monoclinic CrF$_{2}$ (space group P2$_{1}$/c), antimony replacing chromium, under -1.2% of biaxial strain in the (100) plane, 1 in 12 / PBEsol / lattice parameter a: 3.703 Å / b-axis lattice constant: 4.617 Å / c-axis length: 5.445 Å / mean distance between the dopant and its 4 nearest neighbours: 2.239 Å / relative change in volume per atom: 4.236 %
hexagonal HfSe$_{2}$ (space group P6$_{3}$/mmc), two-dimensional crystal, 4 layers / LDA / E$_{vac}$ − E$_{F}$: 6.0 eV; vs measured: HfSe2 (phase not stated): work function 5.5 eV (6-monolayer MBE film on AlN)
cubic CuAl$_{3}$(111) surface (space group Pm$\bar{3}$m), 11.4 Å film / PBEsol / E$_{vac}$ − E$_{F}$: 4.0 eV
2H-SiC(10$\bar{1}$0) surface (space group P6$_{3}$mc), 16.0 Å film, hydrogen-capped / r2SCAN / E$_{vac}$ − E$_{VBM}$: 5.1 eV
BN, silicon replacing boron in a sheet, 25% Si / LDA / cell spin magnetic moment: 1 μB / highest spin magnetic moment among all atomic sites: 0.765 μB
tetragonal WGe$_{2}$ (space group I4/mmm) / PBE / N(E) within ~0.2 eV of E$_{F}$: 0.299 states/eV per atom / mean magnitude of the group velocity on the Fermi surface: 4.576 10⁵ m/s
hexagonal MoN$_{2}$ (space group P6$_{3}$/mmc), niobium replacing molybdenum, 1 in 8 / SCAN (remark: doubtful: it includes the strain energy of another functional's geometry) / energy of substitution: -0.5 eV
wurtzite ZnS(10$\bar{1}$0) surface (space group P6$_{3}$mc), 9.8 Å film / PBEsol / E$_{vac}$ − E$_{VBM}$: 6.0 eV; vs measured: ZnS (phase not stated): ionisation energy 7.5 eV (photothreshold)